{"compound": "the reaction CHC* + O* → C2* + OH* on Rh(111)", "method": "optB88-vdW//rev-vdW-DF2", "remark": "the same calculation in rev-vdW-DF2 missed its lab check", "activation barrier from the separately adsorbed reactants [eV]": 1.72}
{"compound": "MoO2Br2* + Al* → MoO2Br* + AlBr* step on the (321) surface of Mo", "method": "r²SCAN+rVV10//rev-vdW-DF2", "remark": "the same calculation in rev-vdW-DF2 missed its lab check; the barrier may be too low, as DFT didn't follow the whole path", "activation barrier from the separately adsorbed reactants [eV]": 0.63}
{"compound": "the reaction NbI5* + H* → NbI4* + HI* on Si-terminated NbSi2(10-12)", "method": "optB88-vdW//rev-vdW-DF2", "remark": "the same calculation in rev-vdW-DF2 missed its lab check; further bonds break past the saddle", "activation barrier from the separately adsorbed reactants [eV]": 1.37}
{"compound": "Al(C2H5)2* + TiCl4* → Al(C2H5)2Cl* + TiCl3* step on the (110) surface of Al3Ti with Al termination", "method": "r²SCAN+rVV10//rev-vdW-DF2", "remark": "the same calculation in rev-vdW-DF2 missed its lab check; may include the slab's own magnetism", "activation barrier from the separately adsorbed reactants [eV]": 0.53}
{"compound": "the reaction CH3C(O)CCHC(CCH)CH(CH)CH2* + O* → CH3C(O)CCHC(CCH)CH(C)CH2* + OH* on Ru(10-15)", "method": "rev-vdW-DF2", "remark": "this method missed its lab check", "activation barrier from the separately adsorbed reactants [eV]": 1.48}
{"compound": "reaction Ti(N(CH3)2)2CpN* + H* → Ti(N(CH3)2)CpN* + HN(CH3)2* on N/Ti-terminated TiN(100)", "method": "RPBE//rev-vdW-DF2", "activation barrier from the separately adsorbed reactants [eV]": 0.84}
{"compound": "reaction HBr* + O* → OH* + Br* on Si-terminated hexagonal MoSi2(10-11)", "method": "rev-vdW-DF2", "remark": "this method missed its lab check", "activation barrier from the separately adsorbed reactants [eV]": 0.16}
{"compound": "the reaction Ir(acac)(CO)2* + O* → Ir(acac)(CO)* + CO2* on Ir(211)", "system": "acac: acetylacetonate", "method": "RPBE//rev-vdW-DF2", "remark": "only an estimate, as no saddle converged", "activation barrier from the separately adsorbed reactants [eV]": 1.97}
{"compound": "CH2C* + O* → CHC* + OH* step on the (110) surface of W", "method": "rev-vdW-DF2", "remark": "this method missed its lab check; a lower path, on which other bonds change too, may exist", "activation barrier from the separately adsorbed reactants [eV]": 1.50}
{"compound": "protonation of adsorbed acac by H2O* to form Hacac* and OH* on Co(0001)", "system": "Hacac: acetylacetone (enol), acac: acetylacetonate", "method": "optB88-vdW//rev-vdW-DF2", "remark": "the same calculation in rev-vdW-DF2 missed its lab check", "activation barrier from the separately adsorbed reactants [eV]": 0.28}